First-principles data

## Zr4Sb3 (space group I-43d), (110) face
DFT-r2SCAN results
surface energy: 1.3 J/m2

## TiTcGa (space group P-3m1)
DFT-r2SCAN results
net moment: 0.1 μB/atom

## Cd3Te2Se (space group Cc)
HSE06 with spin-orbit coupling results
band gap with spin-orbit coupling in HSE06: 1.23 eV
spin splitting at the valence edge in HSE06: 0.000 meV
linear coefficient of the valence edge's spin splitting in HSE06: 0.04 eV Å
share of Rashba's pattern in the valence edge's spins in HSE06: 0.00 %
spin splitting at the conduction edge in HSE06: 0.000 meV
linear coefficient of the conduction edge's spin splitting in HSE06: 0.01 eV Å

## Mg4HfTi5O16 (space group Cm), (11-2) face
DFT-r2SCAN results
surface energy: 1.2 J/m2